The etch step Br2(g) → Br (on a further H) + Br (on the site's own Ge and its neighbour Ge), with the surface's Ge-Ge (the named bond) and Ge-Ge and Ge-H parted, which frees HBr (the first reaction of Br2 near the Ge-Ge back bond of (*Ge)(*GeH)GeBr2; once the site has reacted with 1 HBr) on Ge(110) covered by 1 ML H (one per top Ge atom) (surface area of 1.36 nm² per cell) was studied in HSE06-D3(BJ)//r²SCAN+rVV10 (remark: not checked against measurements), where its adsorption energy of the reactant in the initial state, negative when bound equals -0.49 eV and its energy of reaction, separated reactants to product equals -0.82 eV.
The reaction PH3(g) + Cl* → PH2* + HCl(g) (exchange with a surface group; the molecule's H atom bonds to the surface group's Cl atom, and the rest of the molecule stays on the surface) at a surface Ga atom on otherwise clean GaAs(001)-c(4×4)α (H on a neighbouring As, middle dimer of its block, 1.28 nm² cell) was studied in r²SCAN+rVV10 (remark: not checked against measurements), where its ΔE_ads before reaction (negative if bound) equals -0.84 eV, its overall reaction energy, from separated reactants to separated products equals 0.65 eV and its energy of reaction from isolated reactants to adsorbed products, before any product desorbs equals 0.78 eV.
Within r²SCAN+rVV10, the reaction O-SiI3* + NH3 → O-SiI2(NH2)* + HI (co-reactant's ligand exchange; following O-H* + SiI4 → O-SiI3* + HI; the grafted Si is bonded to one O of the surface) on α-cristobalite SiO₂(101) slab with 4.9 single Si–OH groups per square nanometer of surface (in-plane supercell area of 1.63 nm²) (remark: not checked against measurements) is found to have a pre-reaction adsorption energy (negative = energetically favorable) of -0.75 eV, an energy of the separated products relative to the separated reactants of -0.10 eV, a ΔE from infinitely separated reactants to infinitely separated products for the best of the sites tested of -0.19 eV, an E(adsorbed products before desorption) − E(separated reactants) of -0.50 eV and a volatile by-product desorption energy of 0.40 eV.
Within r²SCAN+rVV10, the ligand transfer F* + Sn(acac)2 → acac* + SnF(acac), which hands acac to the added Zr atom (originally bonded to 6 F) on β-ZrF₄(100) with one additional formula unit of ZrF₄ (surface area of 1.54 nm² per cell) (remark: not checked against measurements; crowded by its periodic images) is found to have an adsorption energy of the reactant in the initial state, negative when bound of -1.81 eV.
The reaction Si3H8(g) → Si2H5* + SiH3* (dissociative adsorption) at two neighbouring top atoms (bare Si and bare Si) on otherwise H-passivated Si(111) surface (A = 1.15 nm² per surface cell) was studied in RPBE//r²SCAN+rVV10 (remark: not checked against measurements), where its ΔE_ads before reaction (negative if bound) equals 0.16 eV and its product energy referenced to the separated reactants equals -1.93 eV.
The ligand transfer F* + B(CH3)3 → CH3* + BF(CH3)2, which hands CH3 to a top Ga atom (originally bonded to 5 F) on GaF₃(011̄2) (5-fold-coordinated site) (surface area of 2.01 nm² per cell) was studied in ωB97M-V//r²SCAN+rVV10 (remark: not checked against measurements), where its adsorption energy of the reactant in the initial state, negative when bound equals -0.74 eV, its net reaction energy including product desorption, relative to the separated reactants equals -0.08 eV, its energy of reaction from the isolated reactants to the adsorbed products, without desorption equals -1.20 eV and its ΔE_des of the gaseous product equals 1.11 eV.
Within RPBE//r²SCAN+rVV10, the etch step CCl4(g) → CCl3 (on 3 Ni) + Cl (on 3 Ni), where the CCl3 is held only through its Cl, with no bond from its C to the surface (CCl4 breaking its C-Cl bond) on clean (111) surface of nickel (surface area of 0.83 nm² per cell) (remark: not checked against measurements) is found to have an adsorption energy of the reactant in the initial state, negative when bound of 0.72 eV.
The etch step (*N)SnF3 + HF(g) → *NH + SnF4(g) (HF breaking the last Sn-N back bond; once the site has reacted with 2 HF; Sn in place of the reacting Si atom; the site also has a dative bond to *NH; the site also has a dative bond to *NH2) on β-Si3N4(0001) with 6.0 NH2 and 6.0 NH per nm² (1.50 nm² cell) was studied in HSE06-D3(BJ)//r²SCAN+rVV10 with a ωB97M-V cluster correction (remark: not checked against measurements), where its energy of adsorption before reaction (negative = favourable) equals -0.86 eV.